The reaction C2H5S* → C2H4 + SH* at a full inhibitor layer of diethyl disulfide (bound by Et2S2 → 2 C2H5S*; 2.7 per nm²) on clean (111) surface of copper (simulation cell cross-section 1.48 nm²) was studied in RPBE//r2SCAN+rVV10 (remark: r2SCAN+rVV10 missed its lab check on layers' densities and losses), where its ΔE_rxn to the separated products equals 0.54 eV.

Within r2SCAN+rVV10, the reaction HfCl4 → HfCl4* (between the inhibitors) at a full inhibitor layer of butyltrihydroxysilane (bound by Si(nBu)(OH)3 → SiC4H11O3* + ½ H2; 5.1 per nm²), less one molecule per cell, on clean (0001) surface of ruthenium (simulation cell cross-section 1.57 nm²) (remark: not checked against measurements; the reference layer relaxed to a lower form; the top may be a constrained point on the way into the layer) is found to have a transition-state energy relative to the separated reactants of 0.11 eV and an activation energy from the adsorbed state of 0.58 eV.

The reaction Mo(cht)(CO)3 → Mo(cht)(CO)2* + CO* (and then CO leaves to the gas; Mo(cht)(CO)3 = tricarbonyl(cycloheptatriene)molybdenum) at a full inhibitor layer of bis(dimethylamino)dimethylsilane (bound by SiMe2(NMe2)2 → SiC4H12N* + C2H6N*; 1.1 per nm²), less one molecule per cell, on bare TiN(100) (1.78 nm² cell) was studied in r2SCAN+rVV10 (remark: a spectator ligand has slipped on or left its metal), where its Mo–C distance between the reacting atoms in the transition state equals 2.26 Å, its Mo–N distance between the reacting atoms in the transition state equals 2.12 Å and its C–Ti distance between the reacting atoms in the transition state equals 2.27 Å.

H2 adsorbed on amorphous MoO3 with 4.1 OH per nm² (a model of molybdenum's native oxide), carrying the product of O-H* + Ru(EtCp)2 → O-Ru(EtCp)* + EtCpH (simulation cell cross-section 1.46 nm²) was studied in optB88-vdW//r2SCAN+rVV10 (remark: not checked against measurements; one patch of a glass that a learned potential made; the reference surface relaxed to a lower form), where its non-dissociative adsorption energy (negative if bound) equals -0.14 eV.

The reaction O-[C3H9Si]* + Cu(hfac)2 → O-Cu(hfac)* + [C3H9Si]hfac (Cu(hfac)2 = bis(hexafluoroacetylacetonato)copper) at a full inhibitor layer of (dimethylamino)trimethylsilane (bound by SiMe3(NMe2) + H* → SiC3H9* + C2H7N; 2.8 per nm²), less one molecule per cell, on OH-terminated amorphous SiO2 (4.1 OH nm⁻²) (simulation cell cross-section 1.45 nm²) was studied in ωB97M-V//r2SCAN+rVV10 (remark: not checked against measurements; from a constrained structure, not a true saddle; one patch of a glass that a learned potential made; the slab has a lower form), where its transition-state energy relative to the separated reactants equals 0.97 eV and its activation energy from the adsorbed state equals 1.99 eV.

The initial uptake of TiI4 with no inhibitor on bare Cu(111) versus amorphous SiO2 with 4.1 OH per nm² (precursor at 10 Pa) was studied in transition-state theory on rev-vdW-DF2//r2SCAN+rVV10 (no better than guessing on published processes) (remark: this method missed its lab check on sticking probabilities; first steps on ideal surfaces, not a film's selectivity; one patch of a glass that a learned potential made; the slab has a lower form; this approach missed its lab check on selectivity; uptake on Cu(111) may be too high; uptake on SiO2 may be too low), where its log10[uptake rate on Cu(111) / uptake rate on SiO2] at 250 °C equals 3.2 and its log10[uptake rate on Cu(111) / uptake rate on SiO2] at 400 °C equals 3.4.

Within r2SCAN+rVV10, HfCl4 adsorbed on a full inhibitor layer of 1,2-ethanedithiol (bound by ethanedithiol + OH* → C2H5S2* + H2O; 3.3 per nm²) on OH-terminated amorphous HfO2 (6.7 OH nm⁻²) (simulation cell cross-section 1.19 nm²) (remark: one patch of a glass that a learned potential made) is found to have a closest Hf···S contact, Hf of the molecule to S of an inhibitor of 2.79 Å, a precursor Hf height above the top non-hydrogen atom of the undisturbed layer of 0.9 Å and a q_Bader of the adsorbed molecule of -0.16 e.

Within transition-state theory on optB88-vdW//r2SCAN+rVV10, the reaction O-[C6H11]* + MoO2Cl2 → O-MoOCl2(O[C6H11])* at a full inhibitor layer of 3-hexyne (bound by hexyne + H* → C6H11*; 2.8 per nm²) on OH-terminated wz-CoO(0001), 5.7 bridge-bonded OH per nm², a model for cobalt's native oxide (at a gas pressure of 10 Pa, in a 1.40 nm² simulation cell) (remark: not checked against measurements; an unconfirmed saddle; its electronic state is in doubt; the product can fall back, so it assumes a further step that takes 1 s; this method nearly closes the oxide's gap; with estimated vibrations) is found to have a lg(r_net / s⁻¹) per site, competing pathways excluded, T = 250 °C of -10.4, a lg(r_net / s⁻¹) per site, competing pathways excluded, T = 400 °C of -11.0 and a lg(r_net / s⁻¹) per site, competing pathways excluded, T = 550 °C of -11.3.

The reaction InCp → In* + C5H5* (InCp = (cyclopentadienyl)indium) at a full inhibitor layer of (dimethylamino)trimethylsilane (bound by SiMe3(NMe2) → SiC5H14N* + ½ H2; 2.0 per nm²), less one molecule per cell, on bare Mo(110) (1.54 nm² cell, gas at 10 Pa) was studied in transition-state theory on rev-vdW-DF2//r2SCAN+rVV10 (remark: not checked against measurements; with estimated vibrations), where its lg(r_net / s⁻¹) per site, competing pathways excluded, T = 150 °C equals 4.3, its lg(r_net / s⁻¹) per site, competing pathways excluded, T = 250 °C equals 4.2 and its lg(r_net / s⁻¹) per site, competing pathways excluded, T = 350 °C equals 3.9.

Within rev-vdW-DF2//r2SCAN+rVV10, the reaction Si-H* + GeCl4 → Si-GeCl3* + HCl on hydrogen-terminated silicon (110) surface with one H atom on each topmost Si (simulation cell cross-section 1.25 nm²) (remark: r2SCAN+rVV10 missed its lab check on barriers) is found to have an activation energy from the adsorbed state of 2.15 eV and a transition-state energy relative to the separated reactants of 1.84 eV.

Within transition-state theory on r2SCAN+rVV10, the reaction Mo(cht)(CO)3 → C10H7MoO3* + H* (by C-H scission; Mo(cht)(CO)3 = tricarbonyl(cycloheptatriene)molybdenum) at a full inhibitor layer of butanethiol (bound by BuSH → C4H9S* + ½ H2; 6.1 per nm²) on clean (110) surface of tungsten (at a gas pressure of 10 Pa, in a 1.48 nm² simulation cell) (remark: not checked against measurements; from a constrained structure, not a true saddle; its electronic state is in doubt; the inhibitors move aside, over an unknown barrier; with estimated vibrations) is found to have an Arrhenius activation energy at 250 °C, relative to the adsorbed state of 6.81 eV, a log10 of the pre-exponential factor for the reaction from the adsorbed state in s⁻¹ at 250 °C of 9.4 and a log10 of the surface reaction rate constant relative to the adsorbed state, k in s⁻¹, T = 250 °C of -56.2.

Within transition-state theory on ωB97M-V//r2SCAN+rVV10, (1-ethyl-1,4-cyclohexadiene)(ethylbenzene)ruthenium adsorbed on clean a-Al2O3 surface (simulation cell cross-section 1.11 nm²) (remark: not checked against measurements; crowded by its periodic images; includes a rearrangement of the surface; one patch of a glass that a learned potential made) is found to have an Arrhenius E_a for molecular desorption at 250 °C of 1.95 eV, a log10[k_des,mol (s⁻¹)] at 150 °C of -4.3, a log10[k_des,mol (s⁻¹)] at 250 °C of 0.2, a log10[k_des,mol (s⁻¹)] at 350 °C of 3.2 and a log10[k_des,mol (s⁻¹)] at 450 °C of 5.3.

Within ωB97M-V//r2SCAN+rVV10, the reaction Co(C5H5)(CO)* + H2 → CoH(CO)* + CpH on amorphous Si3N4 with 4.3 NH2 and 4.3 NH per nm², carrying the product of CoCp(CO)2 → Co(C5H5)(CO)* + CO (simulation cell cross-section 1.16 nm²) (remark: not checked against measurements; a spin crossing wasn't calculated; its edge-sharing tetrahedra may be unusually reactive; one patch of a glass that a learned potential made; the precursor's own reaction is doubtful; the reference surface relaxed to a lower form; the slab has a lower form) is found to have a transition-state energy relative to the separated reactants of 1.37 eV.

The reaction O-H* + MoO2Cl2 → O-MoO2Cl* + HCl at a full inhibitor layer of (dimethylamino)trimethylsilane (bound by SiMe3(NMe2) + H* → SiC3H9* + C2H7N; 3.3 per nm²), less one molecule per cell, on Si0.5Ge0.5(100), with OH on each dimer's Si and H on its Ge, on alternate sides of the row (1.22 nm² cell, gas at 10 Pa) was studied in transition-state theory on optB88-vdW//r2SCAN+rVV10 (remark: not checked against measurements; one random arrangement of the alloy; with estimated vibrations), where its Arrhenius activation energy at 400 °C, relative to the adsorbed state equals 0.66 eV, its log10 of the surface reaction rate constant relative to the adsorbed state, k in s⁻¹, T = 400 °C equals 8.3, its log k_b (base 10, backward reaction, s⁻¹) at 400 °C equals 10.7 and its log10 of the reaction probability at 400 °C equals -3.1.

Within transition-state theory on r2SCAN+rVV10, the reaction O-H* + HfCpCl3 → O-Hf(C5H5)Cl2* + HCl (HfCpCl3 = trichloro(cyclopentadienyl)hafnium) on disordered RuO2 on Ru(0001) with an OH density of 3.8 nm⁻² (ruthenium native-oxide model) (at a gas pressure of 10 Pa, in a 1.57 nm² simulation cell) (remark: this method missed its lab check on sticking probabilities; a higher saddle may lie on the way; a structure isn't fully relaxed; includes a change of the surface's moments; one patch of a glass that a learned potential made; other bonds change too; with estimated vibrations) is found to have a lg(r_net / s⁻¹) per site, competing pathways excluded, T = 150 °C of -5.7, a lg(r_net / s⁻¹) per site, competing pathways excluded, T = 250 °C of -2.1, a lg(r_net / s⁻¹) per site, competing pathways excluded, T = 350 °C of 0.4 and a lg(r_net / s⁻¹) per site, competing pathways excluded, T = 450 °C of 2.1.

Within transition-state theory on HSE06-D3(BJ)//r2SCAN+rVV10, MoO2Cl2 adsorbed on a full inhibitor layer of (dimethylamino)trimethylsilane (bound by SiMe3(NMe2) + H* → SiC3H9* + C2H7N; 2.3 per nm²) on rutile SnO2(110) bearing 4.7 on-top (terminal) OH and 4.7 bridging OH per square nanometre (at a gas pressure of 10 Pa, in a 1.29 nm² simulation cell) (remark: not checked against measurements; sensitive to the slab's thickness; with estimated vibrations) is found to have a log10(equilibrium coverage) of the molecularly adsorbed species at 400 °C, as a fraction of sites and with reactions neglected of -9.9.

Within rev-vdW-DF2//r2SCAN+rVV10, the reaction O-H* + HfCp(NMe2)3 → O-Hf(NMe2)3* + CpH (HfCp(NMe2)3 = (cyclopentadienyl)tris(dimethylamido)hafnium) on OH-terminated amorphous InGaZnO4 (6.9 OH nm⁻²) (simulation cell cross-section 1.16 nm²) (remark: not checked against measurements; one patch of a glass that a learned potential made; the slab has a lower form) is found to have a ΔE_r for forming the adsorbed products from the non-interacting reactants of -1.92 eV, a ΔE_rxn (separated reactants → separated products) of -1.73 eV, an energy of the separated products relative to the separated reactants, with surface annealing of -1.98 eV and an E_des of the gaseous product of 0.19 eV.

The reaction Ru(dmbd)(CO)2* + H2 → Ru(dmbd)(CO)(H2)* + CO on hydroxylated monoclinic ZrO2(-111), with 4.5 bridging OH per nm², carrying the product of Ru(dmbd)(CO)3 → Ru(dmbd)(CO)2* + CO (simulation cell cross-section 1.33 nm²) was studied in r2SCAN+rVV10, where its Ru-H distance of the bond formed in the reaction, in the product geometry equals 1.69 Å.

The reaction C6H6N* + H2O → aniline + OH* at a full inhibitor layer of aniline (bound by aniline → C6H6N* + H*; 4.5 per nm²) on bare C54-TiSi2(001) (1.57 nm² cell, gas at 10 Pa) was studied in transition-state theory on r2SCAN+rVV10 (remark: this method missed its lab check on layers' densities and losses; the slab has a lower form), where its −k_B d ln k_des/d(1/T) of the gaseous product at 250 °C equals 1.52 eV, its lg(A/s⁻¹), desorption of the gaseous product, T = 250 °C equals 18.4 and its base-10 logarithm of the product desorption rate constant in s⁻¹ at 250 °C equals 3.7.